Q: What does r²SCAN give for rhombohedral KIO<sub>3</sub>?
A: The effective mass of electrons in the (001) plane is 0.51 m₀ and the electron mass parallel to the c-axis is 0.52 m₀.